First-principles data

We ran HSE06 on r²SCAN geometries on an O atom (bonded to 3 Ga and 1 Zn; to 2 Ga and 1 Zn without the defect; 3.27 Å from the defect) at an O vacancy holding one H (charge -1; as H on metal; the missing O was bonded to 3 Ga; nearest metals In at 1.6 Å, Zn at 1.7 Å, In at 2.6 Å, Ga at 2.7 Å and Zn at 3.9 Å) in amorphous In-Ga-Zn-O (In:Ga:Zn = 1:2:1) (remark: such values missed their lab check; a learned potential made the glass; metals trap two of the electrons, and in HSE06 such forms are almost never as stable as charge +1) and found that its quadrupole coupling C_Q of ¹⁷O is 2.70 MHz.
When the reaction Si2H6(g) + H* → SiH3* + SiH4(g) (exchange with a surface group; the molecule's Si atom gives one of its own H atoms to the leaving group, and takes the surface's) at a surface Si atom at a step's edge on H-passivated Si(001)-(2×1) with nonrebonded SB step edges (4.73 nm² supercell) is calculated with transition-state theory on HSE06-D3(BJ)//r²SCAN+rVV10 (remark: not checked against measurements), the log10 of the rate constant of crossing the barrier in s⁻¹ (from the adsorbed state, 800 °C) is 4.3 and the log10 of the rate constant of crossing the barrier in s⁻¹ (from the adsorbed state, 1000 °C) is 5.5.
When the ligand transfer F* + SiCl4 → Cl* + SiFCl3, which hands Cl to a top Al atom (originally bonded to 5 F) on amorphous AlF3 (1.39 nm² supercell) is calculated with transition-state theory on RPBE//r²SCAN+rVV10 (remark: r2SCAN+rVV10 missed its lab check on barriers; a higher saddle may lie on the way; one site of one small amorphous model; the barrier may be largely the molecule's release from another site), the log10 of the rate of crossing the barrier in s⁻¹ (from the gas at 1 Torr, per free site, 150 °C) is -13.9, the log10 of the rate of crossing the barrier in s⁻¹ (from the gas at 1 Torr, per free site, 250 °C) is -11.1 and the log10 of the rate of crossing the barrier in s⁻¹ (from the gas at 1 Torr, per free site, 350 °C) is -9.2.
We ran ωB97M-V//ωB97X-D3(BJ) on CoI2⁻(g) → CoI(g) + I⁻(g) (remark: not checked against measurements) and found that its dissociation energy at 0 K is 2.74 eV.
We ran HSE06 on a substitutional gold impurity at the silicon site in 4H-SiC (at a hexagonal (h) Si lattice site, total spin moment 2 μB in the -1 charge state and 1 μB in the -2 charge state) (remark: such barriers missed their lab check, and real ones can be far lower) and found that its Marcus capture barrier (electron capture at charge -1) is 0.53 eV.
When the reaction Al* + SiBr4(g) → [1 Si in Al's place, with 1 Br adsorbed]* + AlBr3(g) at a top Al atom (originally bonded to 3 O) on clean α-Al2O3(0001) (1.37 nm² supercell) is calculated with r²SCAN+rVV10 (remark: not checked against measurements), the reaction energy of the conversion is -1.90 eV.
We ran scalar-relativistic r²SCAN on an isolated pair of neutral He and Ta atoms (lowest electronic state found, spin-unrestricted) and found that its net number of unpaired spins (0.8 Å apart) is 3, its net number of unpaired spins (0.9 Å apart) is 3, its net number of unpaired spins (1 Å apart) is 3, its net number of unpaired spins (1.1 Å apart) is 3, its net number of unpaired spins (1.2 Å apart) is 3 and its net number of unpaired spins (1.3 Å apart) is 3.
When an O atom (bonded to 3 In and 1 Ga; to 2 In and 1 Ga without the defect; 3.05 Å from the defect) at an O vacancy holding one H (charge -1; as H on metal; the missing O was bonded to 3 In; nearest metals In at 1.9 Å, In at 2.0 Å, In at 2.2 Å, Zn at 3.0 Å and In at 3.1 Å) in amorphous InGaZnO4 is calculated with LAK on r²SCAN geometries (remark: such values missed their lab check; a learned potential made the glass; it may ionize in a larger cell; metals trap two of the electrons, and in HSE06 such forms are almost never as stable as charge +1), the quadrupole coupling C_Q of ¹⁷O is 2.40 MHz.
When gas-phase SiF(OH)3 fragmenting into Si(OH)3 and atomic fluorine is calculated with ωB97M-V//ωB97X-D3(BJ) (remark: not checked against measurements), the bond dissociation energy at 0 K is 7.06 eV.
We ran r²SCAN ΔSCF on r²SCAN+rVV10 geometries on an F atom (bonded to Si of the surface) of reacted HF (split into F (on Si) and H (on Si)) on clean (010) face of orthorhombic NiSi (Pnma, shortest axis b) (surface concentration Γ = 0.89 nm⁻²) (remark: not checked against measurements; the thin slab distorts; the surface is metastable, as it has a lower form; other products may be lower) and found that its core-level F 1s binding-energy shift (relative to F bonded to H in gaseous HF, after adding the adsorbate-free surface's work function) is -4.53 eV, its initial-state part of the F 1s shift (relative to F bonded to H in gaseous HF, after adding the adsorbate-free surface's work function) is 0.01 eV and its final-state (screening) part of the F 1s shift (relative to F bonded to H in gaseous HF, after adding the adsorbate-free surface's work function) is -4.54 eV.
We ran binary-encounter-Bethe (BEB) theory on Hartree-Fock orbitals with an ωB97M-V threshold on gaseous Ir(thd)(CO)2 (name: dicarbonyl(2,2,6,6-tetramethyl-3,5-heptanedionato)iridium) (remark: not checked against measurements; Hartree-Fock's electronic state may differ from DFT's) and found that its electron-impact ionization rate coefficient (Maxwellian electrons, kT = 2 eV) is 8.1e-16 m³/s, its electron-impact ionization rate coefficient (Maxwellian electrons, kT = 3 eV) is 6.2e-15 m³/s, its electron-impact ionization rate coefficient (Maxwellian electrons, kT = 5 eV) is 4.2e-14 m³/s and its electron-impact ionization rate coefficient (Maxwellian electrons, kT = 10 eV) is 2.3e-13 m³/s.
When TiI4 + HN(CH3)2 → Ti(N(CH3)2)I3 + HI (protonolysis, gas phase) is calculated with ωB97X-D3(BJ), the Ti-N distance (new bond in the first product) is 1.81 Å, the Ti-N Mayer bond order (new bond in the first product) is 1.28, the Hirshfeld charge on the Ti in the first product is 0.27 e, the H-I distance (new bond in the second product) is 1.61 Å and the H-I Mayer bond order (new bond in the second product) is 0.99.
When Pca2₁ ZrO2 with 12.5% Tm on cation sites, compensated by vacancies on 3.12% of O sites (zero stress, single Zr28Tm4O62 SQS, single domain, axis 1 ∥ long axis, axis 3 ∥ P (fluorite reference)) is calculated with HSE06 (remark: not checked against measurements; the polar phase is strongly distorted; functionals disagree widely), the piezoelectric constant d33 is 1.1 pm/V and the piezoelectric constant d33,f of a clamped film (along c) is 0.66 pm/V.
When an N atom (in H3N2; bonded to 2 H and N, and to Mo of the surface) of the adsorbed product of the step N2H4 → NHNH2* + H* (N2H4 dissociates at a bond to H) on Mo(110), with half a layer of O in threefold hollows (2×1) (coverage 0.89 per nm²) is calculated with r²SCAN+rVV10 (remark: the product may have lower forms), the bond length N-H is 1.02 Å, the bond length N-N is 1.43 Å, the bond length N-Mo (to the surface) is 2.28 Å and the height above the adsorbate-free surface's top heavy atom is 1.0 Å.
When the gas-phase reaction SiCl3(CH2CH2CH3) + Si(OSiH3)3 → SiCl2(CH2CH2CH3) + SiCl(OSiH3)3 (second reactant: a molecular model of an E′ centre, which is a threefold Si with an unpaired electron; surface modeled: silica) is calculated with transition-state theory with Eckart tunneling on PW6B95-D3(BJ)//ωB97X-D3(BJ) (remark: not checked against measurements), the log10 of the rate constant in cm³ molecule⁻¹ s⁻¹ (100 °C, high-pressure limit) is -22.6, the log10 of the rate constant in cm³ molecule⁻¹ s⁻¹ (200 °C, high-pressure limit) is -21.4, the log10 of the rate constant in cm³ molecule⁻¹ s⁻¹ (300 °C, high-pressure limit) is -20.5 and the log10 of the rate constant in cm³ molecule⁻¹ s⁻¹ (400 °C, high-pressure limit) is -19.9.
When the gas-phase reaction BMe2(OEt) → BMe(OEt) + Me is calculated with ωB97M(2)//PBE0-D3(BJ) (remark: not checked against measurements), the bond dissociation enthalpy at 298 K is 432.8 kJ/mol.